Computed values

compound & space group & system & functional & remark & a_iso(²⁷Al) [MHz] & b(²⁷Al) = (A_∥ − A_iso)/2 [MHz] \\
\hline
alpha-Al2O3 & R-3c & Ca on Al's site next to Y on Al's site, charge 0, spin 1/2, about C1 symmetry, nucleus: Al with 6 O at 1.81 to 1.98 Å, 1.96 Å from the atom with the most spin & r2SCAN on HSE06 geometries & the isotropic part lacks core polarization & -14.5 & -0.47 \\
wurtzite AlN & P63mc & Hf on Al's site next to a vacancy of N, charge +1, spin 1/2, about Cs symmetry, nucleus: Al with 3 N at 1.88 to 1.91 Å, 3.01 Å from the atom with the most spin, mean of 2 alike & DD-PBE0 on HSE06 geometries & the isotropic part lacks core polarization & 143 & 13.6 \\